Computed values

Task: estimate the DFT (r2SCAN) result for monoclinic SrPb(OH)2Br2 [Cm].
Answer: stiffness coefficient c44 13.0 GPa, stiffness coefficient c55 13.7 GPa, stiffness coefficient c66 10.2 GPa, stiffness coefficient c15 -7.2 GPa, stiffness coefficient c25 -2.9 GPa and stiffness coefficient c35 -3.1 GPa